LaMgGa (#189), r²SCAN geometry | hybrid DFT (HSE06) (remark: its Fermi surface is small, so slight doping could change this greatly) | average Fermi velocity 3.62 ×10⁵ m/s